Simulation summary

## NiF2(110) surface, reaction Ni* + TMEDA(g) → Ni(TMEDA)* (TMEDA = tetramethylethylenediamine) at a top Ni atom (originally bonded to 5 F), surface unit cell of 1.20 nm²
r²SCAN+rVV10 results
remark: not checked against measurements
reaction energy for uptake of the ligand: -3.19 eV

## clean Ir(111) single-crystal surface, ordered monolayer of the thiol C11H22S (R-SH → RS* + ½ H2, R = undec-10-enyl)
rev-vdW-DF2 results
remark: this kind of calculation missed its lab check
molecular areal density of lowest energy per molecule (candidates 3.93, 4.49 and 5.24): 3.93 molecules/nm²